DFT results

gas-phase formation of the bare Pd⁺ ion via e⁻ + Pd(OH) → Pd⁺ + OH + 2e⁻ by PBE0-D3(BJ)//ωB97X-D3(BJ) (remark: not checked against measurements) -> thermochemical threshold E$_{th}$(0 K) 10.59 eV
reaction ZnH(SiH$_3$)(g) + e⁻ → ZnH⁺(g) + SiH$_3$(g) + 2e⁻ by B2GP-PLYP-D3(BJ)//ωB97X-D3(BJ) (remark: not checked against measurements) -> thermochemical threshold E$_{th}$(0 K) 10.76 eV
the gas-phase dissociative electron attachment e⁻ + HfMeCl3 → HfCl3⁻ + CH3 by PBE0-D3(BJ)//ωB97X-D3(BJ) (remark: not checked against measurements) -> thermochemical threshold E$_{th}$(0 K) 2.12 eV
gas-phase ion-pair formation e⁻ + ZnMe(NHMe) → ZnMe⁻ + NHMe⁺ (rearranged) + e⁻ by CCSD(T)//ωB97X-D3(BJ) (remark: not checked against measurements) -> thermochemical threshold E$_{th}$(0 K) 8.52 eV